(210)-oriented Ni<sub>16</sub>CoSi<sub>7</sub>O<sub>32</sub> surface [No. 215] by r2SCAN+U (remark: may be polar) -> specific surface energy 2.0 J m-2
(010)-oriented Mg<sub>16</sub>Sb<sub>8</sub>N<sub>23</sub>F surface [No. 1] by r2SCAN -> specific surface energy 1.3 J m-2
Y<sub>2</sub>Ru<sub>3</sub>Si [No. 166] by PBEsol -> compression modulus 167 GPa
WTe<sub>2</sub>SO<sub>12</sub> [No. 2] by r2SCAN+D4 -> formation energy from the elements -1.3 eV/atom
In<sub>4</sub>SnBi<sub>2</sub>Te [No. 99] by r2SCAN+rVV10 -> shear modulus μ 9 GPa, tensile modulus 25 GPa
Cu3As [I-43d] by r2SCAN -> compression modulus 113 GPa
BaSc<sub>2</sub>Se<sub>4</sub> [No. 63] by PBEsol -> total magnetic moment per atom 0.0 μ_B/atom
Mn<sub>3</sub>AlC [No. 63] by r2SCAN -> formation energy from the elements -0.2 eV/atom
BiSiAsO<sub>5</sub> [No. 2] by G0W0@r2SCAN -> computed difference between the direct and fundamental G0W0 band gaps without excitonic effects 0.03 eV
Sr3Nb4O12 [Cmmm] by r2SCAN -> volumetric mass density 5.37 g/cc, E<sub>compound</sub> − E<sub>competing</sub> phases -2 meV/atom, cohesive energy E<sub>c</sub> 6.56 eV/atom, Fermi-level density of states 0.21 per eV per atom
(0001)-oriented TiVC surface [No. 166] by r2SCAN -> specific surface energy 2.1 J m-2
CaO [No. 194] by r2SCAN -> volumetric mass density 3.38 g/cc, E<sub>compound</sub> − E<sub>competing</sub> phases 70 meV/atom, cohesive energy E<sub>c</sub> 5.61 eV/atom [experiment: CaO (Fm-3m): cohesive energy 1062.5 kJ/mol, or 5.506 eV per atom (298.15 K, enthalpy of atomisation at 298 K); CaO (cubic, Fm-3m): density 3.4 g/cm³ (293 K)]
LaGdO3 [Pnma], (001) surface by r2SCAN -> specific surface energy 1.1 J m-2
Gd2Pt [Pnma] by r2SCAN -> shear modulus μ 20 GPa, tensile modulus 55 GPa
KYMgSeS<sub>2</sub> [No. 160] by r2SCAN -> compression modulus 47 GPa
BaTiO3 [Amm2], (010) surface by r2SCAN -> H adsorption energy at an anion site 0.28 eV